Computed values

Within DFT (r2SCAN), an O atom (bonded to 3 In and 1 Zn; 3.08 Å from the defect) at an O vacancy holding two H (charge 0; as two H on metals; the missing O was bonded to 3 In and 1 Zn; nearest metals In at 1.7 Å, Zn at 2.3 Å, In at 2.4 Å, In at 2.7 Å and In at 3.6 Å) in a-InZnO (In:Zn = 1:3) (remark: such values missed their lab check; a learned potential made the glass) is found to have a nuclear quadrupole coupling constant C_Q of ¹⁷O of -1.87 MHz and an asymmetry parameter of the nuclear quadrupole interaction of 0.28.

Within LAK on r²SCAN geometries, an O atom (bonded to 2 In and 2 Zn; 3.94 Å from the defect) at interstitial H (charge -1; as a hydroxyl; nearest metals Zn at 2.5 Å, Zn at 2.6 Å, Zn at 2.6 Å, In at 2.7 Å and In at 2.7 Å) in a-InZnO (In:Zn = 1:2) (remark: such values missed their lab check; a learned potential made the glass; it may ionize in a larger cell; metals trap two of the electrons, and in HSE06 such forms are almost never as stable as charge +1; includes a lasting rearrangement of the glass) is found to have a nuclear quadrupole coupling constant C_Q of ¹⁷O of -1.05 MHz.

An O atom (bonded to 2 In and 1 Ga; 2.86 Å from the defect) at interstitial H (charge +1; as a hydroxyl; nearest metals Ga at 2.2 Å, Ga at 2.5 Å, In at 2.7 Å, In at 2.8 Å and Ga at 2.8 Å) in a-InGaO (In:Ga = 2:1) was studied in DFT (r2SCAN) (remark: such values missed their lab check; a learned potential made the glass), where its nuclear quadrupole coupling constant C_Q of ¹⁷O equals 3.50 MHz and its asymmetry parameter of the nuclear quadrupole interaction equals 0.78.

An O atom (bonded to 1 Ga and 3 Zn; 2.83 Å from the defect) at an O vacancy (charge +2; the missing O was bonded to 4 Zn; nearest metals Zn at 2.0 Å, Zn at 2.2 Å, Zn at 2.6 Å, Zn at 2.9 Å and Zn at 3.3 Å) in amorphous Ga-Zn oxide (Ga:Zn = 1:5) was studied in DFT (r2SCAN) (remark: such values missed their lab check; a learned potential made the glass), where its nuclear quadrupole coupling constant C_Q of ¹⁷O equals -2.14 MHz and its asymmetry parameter of the nuclear quadrupole interaction equals 0.67.